formula; functional; remark; k_hop,down per path (T = 25 °C) [s⁻¹]; k_hop,down per path (T = 100 °C) [s⁻¹]; k_hop,down per path (T = 250 °C) [s⁻¹]; k_hop,down per path (T = 400 °C) [s⁻¹]
Mn monomer at an A step (square microfacet) on Ir(111); transition-state theory on RPBE with r2SCAN+rVV10's prefactor; the same calculation in r2SCAN+rVV10 missed its lab check on barriers; 1.5e+08; 1.1e+09; 9.9e+09; 3.4e+10
Bi monomer at an A step (square microfacet) on Re(0001); transition-state theory on RPBE with r2SCAN+rVV10's prefactor; the same calculation in r2SCAN+rVV10 missed its lab check on barriers; 1.9e+08; 1.1e+09; 8.5e+09; 2.6e+10
a single Nb adatom at a close-packed step of Pt(100); transition-state theory on PBEsol with r2SCAN+rVV10's prefactor; "the same calculation in r2SCAN+rVV10 missed its lab check on barriers; the adatom is metastable, as it's lower once it enters or rearranges the surface"; 4e-24; 6.9e-17; 1.2e-08; 0.00045
a single Mg adatom at a B step (with a triangular microfacet) of Pd(111); transition-state theory on r2SCAN+rVV10 with PBEsol's prefactor; "this method missed its lab check on barriers; the slab's magnetism may be an artefact"; 150; 18000; 4.1e+06; 8.6e+07